DFT results

r2SCAN meta-GGA run on U2Ni21B6 (space group Fm-3m, No. 225) (remark: the magnetic order is undecided) finished: total magnetic moment per atom = 0.0 μ_B/atom
r²SCAN+U run on UVF6 (space group R-3, No. 148) finished: calculated smallest direct gap = 0.95 eV
r2SCAN meta-GGA run on Cr2WMoO8 (space group P2) finished: mean atomic volume = 10 A^3/atom
r2SCAN meta-GGA run on Ba3SnRe2O9 (space group P4/mmm) finished: calculated E_gap = 0.5 eV
r²SCAN+D4 run on OH2SeCl4 (space group P1) finished: formation energy = -0.6 eV/atom
r²SCAN+rVV10 run on Hg2P2Se6 (space group C2/c) finished: formation energy = -0.2 eV/atom
HSE06 hybrid DFT run on BaCu2F6 (space group I422) finished: mean atomic volume = 15 A^3/atom
r²SCAN+U run on Ba2CrF6 (space group P-1, No. 2) finished: calculated E_gap = 2.5 eV